Computed values

With SevenNet-0 (machine-learned potential), we obtain for TaNb₂HfO₈ [Pmmm] a mean atomic volume of 12.4 A^3/atom. Calculations on the (001) facet of NiAu₆Cu₅ [Immm] (6.0 Å thin film) with HSE06 (remark: doubtful: it includes the strain energy of another functional's geometry) yield an E_surf of 1.17 J/m2. Calculations on V_Se⁰ in Mg₂SeTe [R3m] (52-atom supercell, referenced to the pure elements) with PBEsol yield an E_f of 3.98 eV. Calculations on a neutral As-on-P antisite (next to 4 B) in AlB2P2As [P21] (48-atom cell, from the pure elements) with LAK (remark: doubtful: it includes the strain energy of another functional's geometry) yield an E_f of 0.45 eV.